| crystal | symmetry | functional | result |
|---|---|---|---|
| Mg₅Ta₃N₈ | #166 | r²SCAN | elongation ratio of the Wulff shape 1.01; Wulff shape flatness 1; largest {hkl} Wulff area fraction 100 %; average surface energy γ_avg of the Wulff particle 1.28 J/m2; 5 nm particle formation energy -1.174 eV/atom; sphericity of the equilibrium crystal shape 0.81 |
| Nd₄RuAl | #216 | r²SCAN+rVV10 | elongation ratio of the Wulff shape 1; Wulff shape flatness 1; average surface energy γ_avg of the Wulff particle 1.22 J/m2; 5 nm particle formation energy -0.041 eV/atom; sphericity of the equilibrium crystal shape 0.98; proportion of the equilibrium crystal habit covered by {100} faces 6 % |
| FeN2 | Pnnm | r²SCAN | elongation ratio of the Wulff shape 1.34; Wulff shape flatness 1.17; largest {hkl} Wulff area fraction 60 %; average surface energy γ_avg of the Wulff particle 0.91 J/m2; 5 nm particle formation energy 0.233 eV/atom; sphericity of the equilibrium crystal shape 0.79 |
| clinopyroxene NaScGe₂O₆ | - | r²SCAN | elongation ratio of the Wulff shape 1.201; Wulff shape flatness 1.11; largest {hkl} Wulff area fraction 52 %; average surface energy γ_avg of the Wulff particle 0.95 J/m2; 5 nm particle formation energy -2.325 eV/atom; sphericity of the equilibrium crystal shape 0.87 |